DFT results

Within r²SCAN+rVV10, an unsupported 6-cation-layer Hf₀.₅Zr₀.₅O₂ (101) slab cleaved from the tetragonal P42/nmc phase (indexed on a 3.6 × 3.6 × 5.2 Å cell, Hf and Zr in alternate planes, 1×2 cell, bare, doped with 2 La for Hf and 1 O vacancy per 90 Å² cell, dopants in the middle layers) (remark: not checked against measurements; the doped film is only metastable) is found to have a solution energy (hexagonal La₂O₃ consumed, monoclinic HfO₂ formed) of 0.185 eV per La. an unsupported (-111) nanosheet comprising 6 cationic layers of m-HfO₂ (P21/c) (with 2 H2O taken up on each face, doped with 2 La for Hf and 1 O vacancy per 44 Å² cell, dopants in the outermost cation layer) was studied in r²SCAN on r²SCAN+rVV10 geometries (remark: not checked against measurements; includes a lasting rearrangement of the host), where its solution energy (hexagonal La₂O₃ consumed, monoclinic HfO₂ formed) equals -0.138 eV per La. Within r²SCAN+rVV10, a freestanding (010)-oriented ZrO₂ thin film 6 cation layers thick, cut from the ferroelectric orthorhombic Pca2_1 phase (polar axis c, 2×1 cell, bare, doped with 1 La for Zr and 1 interstitial H per 54 Å² cell, dopants in the second cation layer) (remark: not checked against measurements) is found to have a solution energy relative to hexagonal La₂O₃, H₂O and monoclinic ZrO₂ of -1.024 eV per La and a change in vacuum-level offset upon doping (face nearer the dopants minus far face) of -0.07 eV. Within r²SCAN on r²SCAN+rVV10 geometries, a free-standing wurtzite (P6_3mc) AlN(0001) slab with 7 cation layers (2×2 cell, with 3 × (OH⁻ added on the positive face and H⁺ added on the negative face), doped with 1 La for Al per 33 Å² cell, dopants in the outermost cation layer at the polarization's negative face) (remark: not checked against measurements; includes a lasting rearrangement of the host) is found to have a solution energy (taking up rock-salt LaN and giving off wurtzite AlN) of 1.527 eV per La.